Simulation summary

crystal	space group	system	theory	formation energy from the elements [eV per atom]
ordered HgSe$_{0.25}$S$_{0.75}$	#215	-	DFT (r2SCAN)	-0.22
HgS$_2$	#61	no spin	hybrid DFT (HSE06)	-0.06
ZnAlSiSb3	Cm	-	r2SCAN+rVV10	-0.06
zinc indium telluride	#82	-	DFT (r2SCAN)	-0.51